First-principles data

Calculations on an oxygen vacancy paired with carbon substituting for oxygen in monoclinic hafnium oxide (space group P2$_{1}$/c) (charge -1, spin 1/2, on the O site with 4 Hf at a mean 2.20 Å and the O site with 3 Hf at a mean 2.08 Å, about C1 symmetry, nucleus: Hf with 6 O at 2.03 to 2.24 Å, with the most spin) with HSE06 (remark: hardly checked against measurements for such a metal; the orbital term is left out, and may be large; the isotropic part lacks core polarization) yield an isotropic hyperfine coupling constant of ¹⁷⁷Hf of 222 MHz and a dipolar ¹⁷⁷Hf hyperfine coupling constant T (A∥ = a$_{iso}$ + 2T) of 14.5 MHz.